Simulation summary

NaBaVF6 (P312) / r2SCAN+U shifted to the HSE06 gap / refractive index at long wavelengths 1.44 / electronic permittivity 2.07 / refractive index at 589 nm 1.45 / birefringence at long wavelengths 0.002 / birefringence at 589 nm 0.002 / Abbe number 78
Sr2Pd6BP (R-3m) / DFT-r2SCAN / reflectance (450 nm) 38 % / reflectance (550 nm) 51 % / reflectance (633 nm) 52 % / reflectance (650 nm) 50 %
Rb2NbNiS4 (Fddd) / DFT-HSE06 / theoretical band gap 2.67 eV
FeCo4Zn2 (Cmmm) / DFT-r2SCAN / site moments (Fe) 2.96 μB / site moments (Zn) -0.03 μB
La3Cu2Si4 (C2/m) / DFT-r2SCAN / bulk modulus 91 GPa
Ca2PdPt3Sb4 (P-4m2) / DFT-r2SCAN / electrons per atom (filled shells, Sb 5p) 3.6 / band centre from the Fermi level (filled shells, Sb 5p) -3.88 eV
SrMg2PtZn (I4mm) / DFT-r2SCAN (remark: metallic, and in good metals electrons carry most of the heat) / electronic thermal conductivity by Wiedemann Franz at 300 K 52 W/(m K) / bulk over shear modulus 2.24 / longitudinal sound speed 3.76 km/s / transverse sound speed 1.99 km/s / mean sound speed 2.22 km/s / Debye temperature 233 K / minimum lattice thermal conductivity 0.53 W/(m K)
BaV2F12 (C2) / r2SCAN+rVV10 / field gradient Vzz (Ba) 3.39 ×10²¹ V/m² / field gradient's asymmetry (Ba) 0.16 / quadrupole coupling size (Ba) 19.4 MHz / highest NQR line (Ba) 9.72 MHz / field gradient Vzz (V) 0.74 ×10²¹ V/m² / field gradient's asymmetry (V) 0.85
CaIn3Sn2 (Cmmm), Mössbauer hyperfine parameters of 119Sn / DFT-r2SCAN / isomer shift against CaSnO3 or SnO2 (Sn) 2.69 mm/s / quadrupole splitting (Sn) 0.17 mm/s / field gradient Vzz (Sn) -2.03 ×10²¹ V/m² / field gradient's asymmetry (Sn) 0.36
Mg3Ti2Al18 (Fd-3m) / DFT-r2SCAN / volume 17.1 Å³ per atom
MgNi2Zn (P4/mmm) / DFT-r2SCAN / field gradient Vzz (Mg) -0.61 ×10²¹ V/m² / field gradient's asymmetry (Mg) 0.00 / quadrupole coupling size (Mg) 2.96 MHz / highest NQR line (Mg) 0.888 MHz / field gradient Vzz (Ni) 1.94 ×10²¹ V/m² / field gradient's asymmetry (Ni) 0.67
Mn2HfTiO6 (R3) / r2SCAN+U / effective density of valence states at 300 K 4.2e+20 per cm³ / distance to the next valence band of its spin 0.00 eV / distance to the valence top of the other spin 0.10 eV
WMo5Al2 (P-4m2) / DFT-r2SCAN / elastic constant (C11) 464 GPa / elastic constant (C12) 134 GPa / elastic constant (C13) 127 GPa / elastic constant (C33) 470 GPa / elastic constant (C44) 113 GPa / elastic constant (C66) 117 GPa
LaCu4Ga6 (P-6m2) / DFT-r2SCAN / reflectance (450 nm) 67 % / reflectance (550 nm) 69 % / reflectance (633 nm) 71 % / reflectance (650 nm) 71 %
Cs2CuF4 (I4/mmm) / DFT-r2SCAN / site moments (Cu) 0.73 μB / site moments (F) 0.07 μB
C24H20FeN10O2 (P-1) / r2SCAN+rVV10 / net moment 0.00 μB per atom
Sc5Sn3P (P63/mcm) / DFT-r2SCAN / resistivity times mean free path along worst axis 68.4 ×10⁻¹⁶ Ω m²
NaPbB5O9 (P21/c) / DFT-r2SCAN / mean Bader charge (Na) 0.90 e / mean Bader charge (Pb) 1.50 e / mean Bader charge (B) 2.43 e / mean Bader charge (O) -1.62 e
LaAg2Zn4 (I4/mmm) / DFT-r2SCAN / colour CIELAB (L*) 85 / colour CIELAB (a*) -2 / colour CIELAB (b*) -2 / colour CIELAB (C*) 3
Na2SiO2(OH)2·4H2O (P-1) / r2SCAN+rVV10 / elastic constant (C45) 0.0 GPa / elastic constant (C46) 0.1 GPa / elastic constant (C56) 0.0 GPa
lithium lanthanum tungstate (P-1) / DFT-r2SCAN / hole mass (at 12° from [1−10]) 4.1 m_e / hole mass (at 11° from [110]) 7.9 m_e / hole mass (at 5° from the normal to the ab plane) 17 m_e
Cs2KAuO2 (P42/mnm) / r2SCAN+rVV10 / energy of formation -1.15 eV per atom
Bi5Nb2O12 (C2/m) / DFT-r2SCAN / volume 14.9 Å³ per atom
CsLa2AgSe4 (Cmcm) / r2SCAN+rVV10 / field gradient Vzz (La) 2.79 ×10²¹ V/m² / field gradient's asymmetry (La) 0.10 / quadrupole coupling size (La) 13.9 MHz / highest NQR line (La) 2.97 MHz
FeIr2Pt (I-4m2) / DFT-r2SCAN / log moment slope with log volume 0.59 / hydrostatic bulk modulus 288 GPa
V6O5F19 (P1) / r2SCAN+U+rVV10 / electrons per atom (filled shells, V 3d) 2.7 / band centre from the valence band top (filled shells, V 3d) -4.56 eV / electrons per atom (filled shells, O 2p) 4.5 / band centre from the valence band top (filled shells, O 2p) -3.24 eV / electrons per atom (filled shells, F 2p) 5.4 / band centre from the valence band top (filled shells, F 2p) -3.75 eV
HfNb2Mo (P4/mmm) / DFT-r2SCAN / electrons per atom (filled shells, Hf 5d) 3.0 / band centre from the Fermi level (filled shells, Hf 5d) -1.56 eV / electrons per atom (filled shells, Nb 4d) 4.2 / band centre from the Fermi level (filled shells, Nb 4d) -1.83 eV / electrons per atom (filled shells, Mo 4d) 5.3 / band centre from the Fermi level (filled shells, Mo 4d) -2.02 eV
Eu3WO6Cl3 (P63/m), Mössbauer hyperfine parameters of 151Eu / DFT-r2SCAN / isomer shift against EuF3 (Eu) -0.4 mm/s
LiSrScS3 (P21/m) / DFT-r2SCAN / field gradient Vzz (Li) 0.05 ×10²¹ V/m² / field gradient's asymmetry (Li) 0.02 / quadrupole coupling size (Li) 0.049 MHz / highest NQR line (Li) 0.024 MHz / field gradient Vzz (Sr) 2.19 ×10²¹ V/m² / field gradient's asymmetry (Sr) 0.78
CeIr2 (Fd-3m), Mössbauer hyperfine parameters of 193Ir / DFT-r2SCAN / isomer shift against Ir metal (Ir) 1.16 mm/s
KTlAl2Cl8 (R-3) / r2SCAN+rVV10 / energy above hull 9 meV/atom / cohesive energy 3.66 eV/atom / density 2.86 g/cm³ / formation energy with spin-orbit coupling -1.869 eV/atom
Cu2GeSe2S (Cmc21) / DFT-HSE06 / theoretical least direct gap 0.97 eV / theoretical band gap with spin-orbit coupling 0.94 eV / theoretical least direct gap with spin-orbit coupling 0.94 eV